Formula	System	Functional	Remark	Mean Bader charge on the bonded O neighbors before the kick [e]
non-crystalline HfO2 bearing 6.7 OH nm⁻², then with F in place of OH at 6.7 nm⁻²	recoil ejection of HfF4 from the surface, collective kick of the HfF4 unit (shared ligands in) along the surface normal, outward, 2 Hf–O and 3 F–Hf bonds to the surface, Hf at −1.90 Å relative to the highest atom, 1.19 nm² cell, 0 K	DFT (r2SCAN)	a learned potential made the glass	-1.27